First-principles data

At the r2SCAN meta-GGA level, TaW$_4$N$_5$ [Cm, monoclinic] shows a lattice constant a of 4.974 Å, a lattice constant b of 14.36 Å and a lattice constant c of 2.883 Å.

At the HSE03+SOC level, Rb$_2$TaF$_2$Br$_4$(110) [C2/m, monoclinic] (thickness t = 11.9 Å) (remark: doubtful: it includes the strain energy of another functional's geometry) shows a surface energy of 0.04 J/m².

At the r2SCAN meta-GGA level, the $\mathrm{V_{Ru}}^{0}$ defect (next to 6 Al and 2 Ga) in Ru$_3$GaAl$_2$ [Cmmm, orthorhombic] (24-atom supercell, referenced to the pure elements) shows a defect formation energy of 1.50 eV.

According to r2SCAN meta-GGA, Ba2Mg6Ge3 [P31m] has a density of states within about 0.4 eV of the Fermi level of 0.357 states/eV per atom.

According to rVV10, TaSn$_4$S$_5$Se$_5$ [Cm, monoclinic] has a volume of 25.2 Å³ per atom.

At the r2SCAN meta-GGA level, the $\mathrm{Pt_{Ni}}$ defect (next to 4 Ni and 8 Zn) in FeNi$_4$Zn$_3$ [P4/mmm, tetragonal] (12.5% Pt substitution) shows a density of states within about 0.4 eV of the Fermi level of 0.479 states/eV per atom, a spin polarisation near the Fermi level of -34.90 %, a net spin moment of the cell of 7.624 μB and a largest spin moment on one atom of 3.046 μB.

According to DFT (PBEsol), the (110) surface of MoPAs [C2/m] (11.8 Å film) has a density of states within about 0.2 eV of the Fermi level of 0.482 states/eV per atom.

According to HSE06 hybrid DFT, the (110) surface of La3Ru2Cu4 [C2/m] (7.8 Å film) has a calculated band gap of 0.00 eV.

According to SOGGA, the $\mathrm{Sc_{Ca}}$ defect in scheelite-type CaMoO$_4$ (sublattice concentration 1/8) (remark: doubtful: it includes the strain energy of another functional's geometry) has a substitution energy of 0.57 eV.

According to rev-vdW-DF2, CaPd$_4$P$_2$(001) [P4$_2$/mnm, tetragonal] (thickness t = 9.2 Å) has a density of states within about 0.2 eV of the Fermi level of 0.580 states/eV per atom.

At the TASK level, the $\mathrm{V_{N}}^{0}$ defect in Cs$_2$LiCoC$_6$N$_6$ [Fm$\bar{3}$m, cubic] (calculated in a cell of 32 atoms) shows a net spin moment of the cell of 1.002 μB and a largest spin moment on one atom of 0.533 μB.

According to DFT (PBEsol), BaAl$_2$S$_4$ [I422, tetragonal] has an energy of formation of -1.51 eV per atom.

At the r2SCAN meta-GGA level, the (100) surface of Sc3SeS2 [Immm] (3.7 Å film) shows a mean distance to the nearest neighbour of 2.466 Å, a distance between the film's outermost nuclei of 3.369 Å and a shortest distance between two atoms of 2.428 Å.

At the r2SCAN meta-GGA level, Co$_3$NiIn$_{12}$ [Amm2, orthorhombic] shows a mean distance from Ni to its 9 nearest neighbours of 2.700 Å.

According to PET-MAD-S 1.6 (machine-learned potential), a neutral Ag interstitial in Ag6Sn5 [C2/c] (44-atom cell, Sn-rich) has a defect formation energy of -0.30 eV.

At the r2SCAN meta-GGA level, the $\mathrm{V_{Se}}^{0}$ defect (site 6 of 6) in Cd$_5$Zn$_3$Se$_6$Te$_2$ [R3m, rhombohedral] (48-atom supercell, referenced to the pure elements) shows a defect formation energy of 3.15 eV.